Calculated properties

Q: What does r2SCAN+rVV10 give for Si(110):H with one H on every top-layer Si atom, after uptake of 0.8 HF per nm² (1.25 nm² cell) (remark: a rebuilt layer, which a real surface needn't reach; this method missed its lab check on level shifts)?
A: The highest occupied state of the slab's upper half relative to the vacuum level is -5.14 eV and the conduction band edge of the slab's upper half on the absolute (vacuum) scale is -3.88 eV.

Q: What does RPBE//rev-vdW-DF2 give for atomic Cl on O-precovered Rh(211) (7.5 O/nm²) (1.07 nm² cell) (remark: the same calculation in rev-vdW-DF2 missed its lab check on clean surfaces)?
A: The energy of adsorption (negative = exothermic) is -2.58 eV and the ΔΔE_ads vs. clean surface (positive = weaker binding) is 0.82 eV.

Q: What does r2SCAN ΔSCF on r2SCAN+rVV10 geometries give for a surface Ga atom (bonded to 5 O and F; 2.9 Å below the surface's top heavy atom; one of 4 alike) of fluorinated β-Ga2O3(010), with 2.9 terminal F and 8.7 bridging F per nm² (remark: its lab check passed, but had no case like this; the surface is metastable, as it has a lower form)?
A: The Ga 2p3/2 binding energy shift relative to the substrate peak is 0.07 eV, the initial-state contribution to the substrate-referenced gallium 2p3/2 binding-energy shift is -0.13 eV and the Ga 2p3/2 XPS shift due to final-state effects, measured from the substrate's own peak is 0.20 eV.

Task: estimate the scalar-relativistic PBE0 result for the Cr–Hf pair (neutral atoms, isolated) (lowest electronic state found, classical scattering by the repulsive part of the potential, by centre-of-mass energy) (remark: not checked against measurements).
Answer: cross section for momentum transfer at an energy of 100 eV 3.83 Å², cross section for momentum transfer at an energy of 300 eV 2.52 Å², cross section for momentum transfer at an energy of 1000 eV 1.48 Å² and cross section for momentum transfer at an energy of 3000 eV 0.807 Å²